Simulation summary

alpha-cristobalite SiO₂ (101) surface, single silanol coverage 4.9 /nm², reaction O-WCl4* + N2H4 → O-WCl3(NHNH2)* + HCl (co-reactant's ligand exchange; following O-H* + WCl5 → O-WCl4* + HCl; the grafted W is bonded to one O and one OH of the surface), 1.63 nm² simulation cell | r2SCAN+rVV10 (remark: not checked against measurements) | adsorption energy before reaction, E(adsorbed) − E(separated): -1.81 eV | reaction energy for the lowest-energy site found, between separated reactants and separated products: -0.44 eV